1. rhombohedral CdGa4As4Se in R3m: r2SCAN + spin-orbit coupling (remark: The undoped crystal's own electrons and holes change the coefficient by 10 μV/K or more up to 10¹⁸ per cm³ at 900 K, and the second set's often at heavier doping and lower temperature too. Those values hang on the gap, and on giving electrons and holes the same relaxation time. r2SCAN usually makes a gap too narrow. HSE06 gives these bands a gap of 1.04 eV) undoped carriers of each sign (300 K) 5.5e+12 per cm³
2. rhombohedral Li8TaNb7O24 in R3, Ti incorporated on the Nb sublattice (Ti_Nb), 9b position, fractional coordinates 0.17, 0.83, 0.11, optimal growth conditions for forming the defect: r2SCAN with HSE06 band edges (remark: further charges may be stable) formation energy with Fermi level in mid gap 0.56 eV
3. TiFe2/InAlAs2(110): DFT-r2SCAN interface energy 0.77 J/m²
4. rhombohedral Li3Pt2Ge2 in R-3m: DFT-r2SCAN field gradient Vzz (Pt) 5.81 ×10²¹ V/m², field gradient's asymmetry (Pt) 0.00